With DFT-r2SCAN, we obtain for trigonal magnesium aluminum titanium nitride MgAl<sub>4</sub>Ti<sub>5</sub>N<sub>10</sub> in P3m1 a bulk modulus B of 236 GPa.
With r2SCANh, we obtain for HgTi2O5 in P-1 (remark: without LO-TO splitting) a highest Γ-point phonon frequency of 929 1/cm.
Calculations on NaFeS2 in C2/c with DFT-r2SCAN yield a bulk modulus B of 23 GPa.
With DFT-r2SCAN, we obtain for Sr3PbO4 in Fmm2 a volume of 17.4 Å3/atom.
Calculations on tetragonal RbTeO<sub>3</sub> in I4mm (gap: HSE06, wavelength: 589, thickness: 500) with r2SCAN with independent particles and HSE06's gap, at 589 nm yield a real part of the refractive index at 589 nm (provided the direct gap exceeds the photon energy) of 2.54 and a birefringence Δn at 589 nm for a photon energy below the direct gap of 0.902.
Calculations on orthorhombic scandium indium telluride ScInTe<sub>3</sub> in Cmc2<sub>1</sub> with G₀W₀@r2SCAN yield a N<sub>v</sub>*K* (holes, G_0W_0) of 0.9, a minimum directional hole effective mass (G₀W₀) of 0.35 mₑ, a m<sub>h</sub>* (G0W0, heaviest direction) of 0.75 mₑ, an assured hole Fermi-surface complexity factor N<sub>v</sub>*K* at the G₀W₀ level of 0.9 and an assured m*<sub>DOS</sub>,h (G₀W₀) of 0.41 mₑ.
With DFT-PBEsol, we obtain for the (110) surface plane of tetragonal Ti-Pd-Sn compound TiPdSn in P-4m2 (remark: may be polar) a specific surface energy of 1.67 J/m^2.
Calculations on cubic GeV<sub>2</sub>O<sub>4</sub> in Fd-3m (temperature: 300) with Boltzmann equation in PET-OMat, on a structure that the potential relaxed and DFT didn't yield a κ<sub>C</sub>/(κ<sub>P</sub> + κ<sub>C</sub>) at room temperature (phonon BTE, ML potential) of 2.05 %, a proportion of heat-carrying phonon scattering due to 4-phonon interactions at room temperature (Peierls-Boltzmann equation, machine-learning force field) of 2.4 %, a MFP below which phonons contribute 50% of κ<sub>lat</sub> at room temperature (ML potential, BTE) of 93.1 nm, a BTE-calculated a-axis lattice thermal conductivity κ<sub>L</sub> at room temperature using a machine learning potential (MLP) of 32.70 W/m-K, a lattice thermal conductivity along the b axis at room temperature from the Boltzmann transport equation with a machine-learning potential of 32.70 W/m-K and a c-axis phonon thermal conductivity κ<sub>ph</sub> at room temperature (Boltzmann transport equation, MLFF) of 32.70 W/m-K.
Calculations on monoclinic SnGeSe<sub>2</sub> in Cm with DFT-HSE06 yield a theoretical bandgap energy of 0.50 eV.
With DFT-r2SCAN, we obtain for rhombohedral beryllium aluminum fluoride Be<sub>2</sub>AlF<sub>7</sub> in R-3 a magnetic moment per atom of 0.00 μB/atom.
With strained cells' stresses (r2SCAN), we obtain for tetragonal Bi<sub>8</sub>Pb<sub>2</sub>AuRh<sub>9</sub>Zr<sub>6</sub>Hf<sub>4</sub> in P-4 (temperature: 900, bands: hse06, carriers: electrons, doping: 19) a longitudinal modulus used as AMSET input of 205 GPa.
With r2SCAN+rVV10, we obtain for monoclinic nickel palladium sulfide NiPdS<sub>3</sub> in P2<sub>1</sub>/m a formation enthalpy of -0.33 eV atom⁻¹.
Calculations on orthorhombic scandium hafnium nitride Sc<sub>2</sub>Hf<sub>5</sub>N<sub>8</sub> in Immm with DFT-r2SCAN yield a shear modulus of 181 GPa and a Young's modulus of elasticity of 435 GPa.
Calculations on orthorhombic Zr-Mo-Re-Tc compound Zr<sub>4</sub>Mo<sub>3</sub>Re<sub>3</sub>Tc<sub>2</sub> in Amm2 with the bands' velocities (r2SCAN, with PBEsol's spin-orbit correction) yield an unscreened plasma frequency (r2SCAN, spin-orbit corrected where applicable) of 3.31 eV.
With r2SCAN+D4, we obtain for the SbSiTe₃ (0001) surface in R3̄ an IP of 4.95 eV.
With DFT-r2SCAN, we obtain for monoclinic GeSiB<sub>5</sub> in C2 a formation enthalpy of 0.01 eV atom⁻¹.
Calculations on Tb2Fe3Al in P63/mmc with DFT-r2SCAN (remark: 4f levels left out) yield a theoretical bandgap energy of 0.00 eV.
Calculations on the (100) surface plane of monoclinic manganese iron silicide MnFeSi<sub>2</sub> in P2<sub>1</sub> with DFT-r2SCAN yield a specific surface energy of 1.94 J/m^2.
Calculations on trigonal Sc-Zr-Tc compound Sc<sub>3</sub>ZrTc<sub>8</sub> in P3m1 with linear response in r2SCAN yield a λ<sub>e</sub>-ph of 2.14.
Calculations on the (001) surface of MgHf3S6 in C2/m with r2SCAN+rVV10 yield a WF of 3.58 eV.
With DFT-r2SCAN, we obtain for tetragonal yttrium indium oxide YIn<sub>4</sub>O<sub>6</sub> in I4/mmm a volume of 16.8 Å3/atom.
Calculations on monoclinic Si<sub>2</sub>O<sub>3</sub>Br<sub>2</sub> in C2 with DFT-r2SCAN yield a mass per unit volume of 2.87 g/cc, an E<sub>compound</sub> − E<sub>competing</sub> phases of 39 meV atom⁻¹ and a cohesive energy of 5.16 eV atom⁻¹.
With DFT-r2SCAN, we obtain for monoclinic yttrium ruthenium oxide YRuO<sub>4</sub> in P2<sub>1</sub>/c a formation enthalpy of -2.30 eV atom⁻¹.
With DFT-r2SCAN, we obtain for hexagonal Mn-Co compound MnCo<sub>3</sub> in P6<sub>3</sub>/mmc a formation enthalpy of 0.08 eV atom⁻¹.